Simulation summary

We ran r2SCAN+rVV10 shifted to the HSE06 gap on C4H6O7Sr (No. 4) and found that its onset of direct absorption at 1 per μm is 6.71 eV, its calculated onset above band gap is 0.19 eV, its onset of direct absorption at 10 per μm is 6.95 eV, its direct absorption at 589 nm is 0.00 per μm and its efficiency of an ideal solar cell 0.5 μm thick by direct absorption is 0.0 %. When ordered LaGe0.5Si0.5 (No. 26) is calculated with r2SCAN, the electrons per atom (filled shells, Ge 4p) is 2.8, the band centre from the Fermi level (filled shells, Ge 4p) is -2.60 eV, the electrons per atom (filled shells, Si 3p) is 2.7 and the band centre from the Fermi level (filled shells, Si 3p) is -2.50 eV. We ran r2SCAN on SrCd2UO6 (R3) and found that its energy above hull is 87 meV/atom, its cohesive energy is 5.13 eV/atom, its density is 7.11 g/cm³ and its formation energy with spin-orbit coupling is -2.511 eV/atom. When La2Ru3 (No. 64) is calculated with r2SCAN, the field gradient Vzz (La) is 8.56 ×10²¹ V/m², the field gradient's asymmetry (La) is 0.71, the quadrupole coupling size (La) is 42.7 MHz and the highest NQR line (La) is 8.66 MHz. When C10H8MnO6 (No. 15) is calculated with r2SCAN+rVV10, the Neel temperature is 14 K, the mean field temperature is 36 K, the Curie Weiss temperature is -36 K, the magnon bandwidth is 3.8 meV, the fastest magnon speed is 2.0 km/s and the slowest magnon speed is 0.69 km/s. We ran r2SCAN on Ca2ZnAsP (No. 36) and found that its hole mass (along a) is 0.23 m_e, its hole mass (along b) is 1.1 m_e and its hole mass (along c) is 1.4 m_e. We ran HSE06 on CuSeO4·H2O (No. 2) and found that its calculated least direct gap is 4.33 eV. When CaVF6 (No. 2) is calculated with HSE06, the sizes of the largest moments within atomic spheres (V) is 0.78 μB. When K4Sm3BiS8 (No. 166) is calculated with r2SCAN+rVV10, the nearest neighbours (Sm–S) is 2.82 Å, the nearest neighbours (Bi–S) is 2.84 Å and the nearest neighbours (K–S) is 3.17 Å. We ran GW (G0W0 from r2SCAN) on C3H4LiN7O (No. 2) and found that its calculated band gap is 6.7 eV. We ran r2SCAN+rVV10 on ordered PbI0.75Br1.25 (No. 156) and found that its distance to the next valence band is 0.06 eV. When SrLa2AlN (No. 123) is calculated with r2SCAN+rVV10, the colour CIELAB (L*) is 76, the colour CIELAB (a*) is 2, the colour CIELAB (b*) is 4 and the colour CIELAB (C*) is 4. We ran r2SCAN+rVV10 on Y6SnP2Te3 (No. 12) and found that its band centre from the Fermi level (filled shells, P 3p) is -3.32 eV, its electrons per atom (filled shells, Te 5s) is 1.6, its band centre from the Fermi level (filled shells, Te 5s) is -12.33 eV, its electrons per atom (filled shells, Te 5p) is 4.6 and its band centre from the Fermi level (filled shells, Te 5p) is -3.96 eV. When IrAl4Ge (No. 141) is calculated with r2SCAN, the reflectance (450 nm) is 49 %, the reflectance (550 nm) is 47 %, the reflectance (633 nm) is 42 % and the reflectance (650 nm) is 41 %. We ran r2SCAN on CaPdSi (P213) and found that its permittivity at 633 nm (ε1) is -1.0 and its permittivity at 633 nm (ε2) is 18. When ordered Ta0.25Nb0.75Cr2 (No. 156) is calculated with r2SCAN, the nearest neighbours (Cr–Cr) is 2.40 Å, the nearest neighbours (Nb–Cr) is 2.84 Å and the nearest neighbours (Ta–Cr) is 2.84 Å. We ran r2SCAN+rVV10 on TlAlSnTe3 (No. 63) and found that its volume is 33 Å³/atom. When La4PtAu (P21/m) is calculated with r2SCAN, the nearest neighbours (La–Pt) is 2.93 Å and the nearest neighbours (La–Au) is 3.04 Å. When Sc4CoPd3 (No. 123) is calculated with r2SCAN, the plasma frequency is 4.66 eV, the rms Fermi velocity is 5.21 ×10⁵ m/s, the resistivity times mean free path is 13.0 ×10⁻¹⁶ Ω m², the lowest plasma frequency is 2.25 eV, the highest plasma frequency is 5.48 eV and the resistivity times mean free path along best axis is 9.88 ×10⁻¹⁶ Ω m². We ran r2SCAN on ordered BeGeAs1.5P0.5 (No. 5) and found that its elastic constant (C44) is 74.9 GPa, its elastic constant (C55) is 56.6 GPa, its elastic constant (C66) is 73.9 GPa, its elastic constant (C15) is -12.9 GPa, its elastic constant (C25) is -0.4 GPa and its elastic constant (C35) is 13.7 GPa. We ran HSE06 on Mg2GeSiN4 (Pmn21) and found that its calculated band gap is 4.0 eV. We ran r2SCAN on Sc2Fe2Ga2C (No. 12) and found that its resistivity times mean free path along worst axis is 58.0 ×10⁻¹⁶ Ω m². When La3Ag4P4O2 (No. 139) is calculated with r2SCAN, the width of hyperbolic range is 0.13 eV and the mean interband ε2 from 800 to 2500 nm is 9.1. When Ba6PSe2Br3 (No. 12) is calculated with r2SCAN+rVV10, the field gradient Vzz (P) is 0.83 ×10²¹ V/m², the field gradient's asymmetry (P) is 0.06, the field gradient Vzz (Se) is 2.09 ×10²¹ V/m² and the field gradient's asymmetry (Se) is 0.03. We ran r2SCAN on ScCo5Zn7 (No. 44) and found that its nearest neighbours (Co–Co) is 2.39 Å, its nearest neighbours (Co–Zn) is 2.45 Å, its nearest neighbours (Zn–Zn) is 2.55 Å and its nearest neighbours (Sc–Zn) is 2.77 Å. We ran r2SCAN on CaAuZn (Imm2) and found that its electrons per atom (filled shells, Au 5d) is 9.8, its band centre from the Fermi level (filled shells, Au 5d) is -4.83 eV, its electrons per atom (filled shells, Zn 3d) is 10 and its band centre from the Fermi level (filled shells, Zn 3d) is -7.52 eV. When CsCoCrCl6 (C2) is calculated with r2SCAN+U+rVV10 shifted to the HSE06 gap, the refractive index at 589 nm (along c) is 1.78, the refractive index at 589 nm (along a) is 1.80 and the refractive index at 589 nm (along b) is 1.80. We ran r2SCAN on Y3NS2 (P-3m1) and found that its volume is 19 Å³/atom. When Tl6WO12 (R-3) is calculated with r2SCAN, the formation energy is -1.1 eV/atom. We ran r2SCAN on RbSeO3F (No. 62) and found that its electron density of states mass is 0.72 m_e, its effective density of conduction states at 300 K is 1.5e+19 per cm³, its distance to the next conduction band is 0.86 eV, its hole mass is 18 m_e, its hole density of states mass is 17 m_e and its effective density of valence states at 300 K is 1.8e+21 per cm³. We ran r2SCAN+rVV10 on MgSnAsP (No. 9) and found that its distance to the next valence band is 0.05 eV. When FeThF6 (No. 139) is calculated with r2SCAN+U shifted to the HSE06 gap, the onset of direct absorption at 1 per μm is 4.48 eV, the calculated onset above band gap is 0.64 eV, the onset of direct absorption at 10 per μm is 6.23 eV, the direct absorption at 589 nm is 0.00 per μm and the efficiency of an ideal solar cell 0.5 μm thick by direct absorption is 0.0 %.